DFT results

hexagonal MoSe2(0001)/cubic CsAu(110) interface, fit 2; r2SCAN+rVV10; work of separation W_sep: 0.387 J/m²; d_min (film–substrate): 3.41 Å; interface dipole Δ: 0.967 eV
orthorhombic CaMnO3(010)/orthorhombic CaTiO3(010); r2SCAN+rVV10 with HSE06 band edges; valence band discontinuity ΔE_v (positive if higher in CaMnO3): -0.0168 eV; conduction band discontinuity ΔE_c (positive if higher in CaMnO3): -2.03 eV
Cmcm ScSi(111) on R-3m CdCN2(01-12); r2SCAN+rVV10; d_min (film–substrate): 2.16 Å; interface dipole Δ: 0.266 eV
R-3m BaGeF6(11-20) on Imm2 SrSi6N8(100); r2SCAN+rVV10; work of separation W_sep: 1.30 J/m²; d_min (film–substrate): 1.63 Å; interface dipole Δ: -1.44 eV
orthorhombic NbB(010)/fcc Cu(100) interface, fit 2; r2SCAN+rVV10; work of separation W_sep: 3.64 J/m²; d_min (film–substrate): 2.48 Å; ΔΦ (NbB relative to Cu): -0.487 eV
monolayer MoTe2 on Nb(100); r2SCAN+rVV10 with HSE06 band edges (remark: the sheet didn't stay whole; this method failed a lab check: a barrier's change between two contacts, against spectra); electron injection barrier: 0.644 eV; hole injection barrier: 0.732 eV
δ-Ni2Si(001)/orthorhombic BaCl2(100) interface; r2SCAN+rVV10 (remark: this method failed a lab check: work of separation); work of separation W_sep: 0.763 J/m²
P21/c Ca3WO6(010) on F-43m ErNiSb(110); r2SCAN+rVV10 with HSE06 band edges (remark: 4f levels left out); valence band discontinuity ΔE_v (positive if higher in Ca3WO6): -4.07 eV; conduction band discontinuity ΔE_c (positive if higher in Ca3WO6): 0.149 eV
TaIr (Pmma); r2SCAN meta-GGA; modulus of rigidity: 93 GPa; Young's modulus: 253 GPa
tetragonal Ba4As2O(101)/orthorhombic LiC(101) interface, fit 3; r2SCAN+rVV10; work of separation W_sep: 0.505 J/m²; d_min (film–substrate): 1.83 Å; interface dipole Δ: -0.248 eV
orthorhombic BaGeO3(001)/rock-salt MgO(100); r2SCAN+rVV10 with HSE06 band edges; valence band discontinuity ΔE_v (positive if higher in BaGeO3): -2.14 eV; conduction band discontinuity ΔE_c (positive if higher in BaGeO3): -3.33 eV
β-Al0.5In0.25Ga1.25O3/β-Ga1.75In0.25O3 heterojunction on a (001) β-Ga1.75In0.25O3 substrate; a dielectric-dependent hybrid with spin–orbit coupling; conduction band discontinuity ΔE_c (positive if higher in β-Ga1.75In0.25O3): -0.324 eV; theoretical E_g(β-Al0.5In0.25Ga1.25O3): 4.98 eV; theoretical E_g(β-Ga1.75In0.25O3): 4.74 eV